DFT results

orthorhombic HgBaSe<sub>2</sub> (001) in Pnma was studied in the study of adsorption in HSE06+D4 (starting from r2SCAN+rVV10's structures), where its adsorption energy of O by HSE06+D4 equals 1.81 eV, its adsorption energy of S by HSE06+D4 equals 0.33 eV and its adsorption energy of O less that of S by HSE06+D4 equals 1.48 eV. Within the study of adsorption in HSE06+D4 (starting from r2SCAN's structures), the (0001) surface of MgHf6N3S6 in P-31m is found to have an adsorption energy of O by HSE06+D4 of 1.54 eV. Within the study of adsorption in HSE06+D4 (starting from r2SCAN+rVV10's structures), cubic BiAuBa<sub>2</sub> (111) in Fm-3m (slab: large) is found to have an adsorption energy of O by HSE06+D4 of 0.41 eV, an adsorption energy of S by HSE06+D4 of -1.80 eV and an adsorption energy of O less that of S by HSE06+D4 of 2.21 eV. Within the study of adsorption in HSE06+D4 (starting from r2SCAN+rVV10's structures), tetragonal SnBeAg<sub>2</sub>Se<sub>4</sub> (110) in I-4 is found to have an adsorption energy of O by HSE06+D4 of 1.09 eV, an adsorption energy of S by HSE06+D4 of -0.42 eV and an adsorption energy of O less that of S by HSE06+D4 of 1.51 eV. Within the study of adsorption in HSE06+D4 (starting from r2SCAN's structures), rhombohedral Cd<sub>8</sub>V<sub>16</sub>C<sub>11</sub> (0001) in R-3m is found to have an adsorption energy of O by HSE06+D4 of 1.79 eV. orthorhombic PdZn<sub>17</sub>HgTe<sub>18</sub> (010) in Pmn2<sub>1</sub> was studied in the study of adsorption in HSE06+D4 (starting from r2SCAN's structures), where its adsorption energy of O by HSE06+D4 equals 2.07 eV, its adsorption energy of S by HSE06+D4 equals 0.36 eV and its adsorption energy of O less that of S by HSE06+D4 equals 1.71 eV. Within the study of adsorption in HSE06+D4 (starting from r2SCAN's structures), orthorhombic AuTlSe (110) in Cmcm is found to have an adsorption energy of O by HSE06+D4 of 2.13 eV, an adsorption energy of S by HSE06+D4 of 0.69 eV and an adsorption energy of O less that of S by HSE06+D4 of 1.44 eV. Within the study of adsorption in HSE06+D4 (starting from r2SCAN+rVV10's structures), monoclinic In<sub>2</sub>Cd<sub>2</sub>Te<sub>5</sub> (40-3) in C2 is found to have an adsorption energy of O by HSE06+D4 of 1.88 eV, an adsorption energy of S by HSE06+D4 of 0.27 eV and an adsorption energy of O less that of S by HSE06+D4 of 1.61 eV. orthorhombic Cd<sub>2</sub>HgTe<sub>3</sub> (110) in Cmc2<sub>1</sub> was studied in the study of adsorption in HSE06+D4 (starting from r2SCAN+rVV10's structures), where its adsorption energy of O by HSE06+D4 equals 2.27 eV, its adsorption energy of S by HSE06+D4 equals 0.73 eV and its adsorption energy of O less that of S by HSE06+D4 equals 1.53 eV. Within the study of adsorption in HSE06+D4 (starting from r2SCAN+rVV10's structures), orthorhombic SnIn<sub>2</sub>CaN<sub>4</sub> (110) in Pmn2<sub>1</sub> is found to have an adsorption energy of O by HSE06+D4 of 1.76 eV, an adsorption energy of S by HSE06+D4 of -0.79 eV and an adsorption energy of O less that of S by HSE06+D4 of 2.55 eV.